Computed values

Task: estimate the r2SCAN+rVV10 result for the reaction O-H* + SiH3Cl → O-SiH3* + HCl (first ligand exchange) on amorphous SiO2 with 4.1 OH per nm² (1.45 nm² cell) (remark: one patch of a glass that a learned potential made; so low a frequency is only rough).
Answer: transition-state ν$_{imag}$ (lower bound) 116 cm-1